{"compound": "clean (110)-oriented RuAl surface", "system": "surface Ru atom (bonded to H, 6 Al and 4 Ru; 0.1 Å above the adsorbate-free surface's top heavy atom; one of 2 alike) beside intact adsorbed SiMe3(NHSiMe3), adsorption density 1.00 nm⁻²", "method": "r²SCAN on r²SCAN+rVV10 geometries", "remark": "at best metastable, as a reacted form is lower", "Bader charge of Ru (ground state) [e]": -1.72, "Bader charge of Ru (with the core hole, counting its charge) [e]": -1.55, "range of the initial-state Ru 3d5/2 shifts over the like atoms (highest less lowest) [eV]": 0.06}
{"compound": "Ru(0001) (clean surface)", "system": "surface Ru atom (bonded to 9 Ru, and to N of the adsorbate; 0.1 Å above the adsorbate-free surface's top heavy atom; one of 3 alike) beside the adsorbed product of the step Ti(NMe2)3* → Ti(NMe2)2* + NMe2* (earlier: Ti(NMe2)4 dissociates at its bond to NMe2), adsorption density 0.99 nm⁻²", "method": "r²SCAN on r²SCAN+rVV10 geometries", "remark": "the product may have lower forms", "Bader charge of Ru (ground state) [e]": 0.12, "Bader charge of Ru (with the core hole, counting its charge) [e]": -0.17}
{"compound": "amorphous SiO2 between Ru(0001) electrodes with 1.1 more O per nm²", "system": "Ru atom (bonded to 1 O at 2.27 Å and 9 Ru at 2.58 to 2.77 Å; in the electrode's outer plane) in a stack", "method": "DFT-r2SCAN", "remark": "one small model of the interface", "Bader charge of Ru (ground state) [e]": 0.15}